Simulation summary

amorphous multicomponent oxide with In, Ga and Zn cations in a mole ratio of 3:2:1, O atom (bonded to 2 In, 1 Ga and 1 Zn at 1.98 to 2.11 Å), defect-free, quenched sample 8 by HSE06 on r2SCAN geometries (remark: such values missed their lab check; a learned potential made the glass) → ¹⁷O quadrupole coupling constant (C_Q) 4.47 MHz
amorphous gallium zinc oxide with an atomic Ga:Zn ratio of 1:1, O atom (bonded to 2 Ga and 1 Zn at 1.85 to 2.01 Å), defect-free, quenched sample 7 by DFT (r2SCAN) (remark: such values missed their lab check; a learned potential made the glass; the sign means little, as η is near 1) → ¹⁷O quadrupole coupling constant (C_Q) 4.64 MHz, EFG tensor asymmetry 0.91